| crystal | symmetry | theory | average volume per atom [Å3/atom] |
|---|---|---|---|
| CoSiTe | P2₁/c | r2SCAN+rVV10 | 16.9 |
| BePo₂Zn | I4̄2d | r²SCAN | 28.3 |
| MoPd₂ | P2/m | r²SCAN | 15.0 |
| AlBiO₄ | P4̄2₁m | r²SCAN | 11.2 |
| TmAgS2 | I41md | r²SCAN | 21.3 |
| F₈Ga₃Rb | P1̄ | r2SCAN+rVV10 | 16.7 |
| O₈SnZr₃ | Cmm2 | r²SCAN | 11.4 |
| CCsLiN₂ | P4/nmm | r2SCAN+rVV10 | 17.6 |